At the HSE06 on r2SCAN geometries level, an O atom (bonded to 3 Ga; 2.37 Å from the defect) at an O vacancy holding one H (charge -1; as H on metal; the missing O was bonded to 1 In and 3 Ga; nearest metals Ga at 1.4 Å, Ga at 2.0 Å, Ga at 2.3 Å, In at 3.1 Å and Ga at 3.3 Å) in amorphous In-Ga mixed oxide with a molar In-to-Ga ratio of 1:2 (remark: such values missed their lab check; a learned potential made the glass; metals trap two of the electrons, and in HSE06 such forms are almost never as stable as charge +1) shows a C_Q(¹⁷O) of 5.56 MHz.

At the HSE06 on r2SCAN geometries level, an O atom (bonded to 3 Zn at 1.86 to 1.91 Å) in amorphous Ga-Zn mixed oxide with a molar Ga-to-Zn ratio of 1:2 (defect-free, quenched sample 5) (remark: such values missed their lab check; a learned potential made the glass) shows a C_Q(¹⁷O) of 4.79 MHz.

According to LAK on r2SCAN geometries, an O atom (bonded to 3 Ga; 3.00 Å from the defect) at an O vacancy holding two H (charge +2; as one H on metal and a hydroxyl; the missing O was bonded to 3 Ga; nearest metals Ga at 1.9 Å, Ga at 2.2 Å, Ga at 2.3 Å, In at 3.5 Å and Ga at 3.7 Å) in amorphous In-Ga mixed oxide with a molar In-to-Ga ratio of 1:5 (remark: such values missed their lab check; a learned potential made the glass) has a C_Q(¹⁷O) of 6.00 MHz.

At the r²SCAN level, an O atom (bonded to 1 Ga and 2 Zn; 3.56 Å from the defect) (the higher in coupling of 2 such) at an O vacancy holding one H (charge +1; as H on metal; the missing O was bonded to 2 Ga and 1 Zn; nearest metals Ga at 1.8 Å, Zn at 2.0 Å, Ga at 2.8 Å, Ga at 3.5 Å and Ga at 3.6 Å) in amorphous Ga-Zn mixed oxide with a molar Ga-to-Zn ratio of 1:1 (remark: such values missed their lab check; a learned potential made the glass) shows a C_Q(¹⁷O) of 4.96 MHz and a η_Q of 0.43.